Calculated properties

HSE06 on r²SCAN geometries gives an O atom (neighbours Ga at 1.89 Å (which has 4 O), In at 2.12 Å (3 O), In at 2.15 Å (5 O); 3.39 Å from the defect) at an O vacancy (charge 0; the missing O was bonded to 2 In and 2 Zn; nearest metals In at 1.5 Å, Zn at 2.3 Å, In at 2.3 Å, Zn at 3.3 Å and Ga at 3.4 Å) in InGaZnO4 (amorphous, low density, 5.24 g/cm³) (remark: such values missed their lab check; a learned potential made the glass) a ¹⁷O quadrupole coupling constant (C_Q) of 2.71 MHz and a quadrupolar asymmetry of 0.34.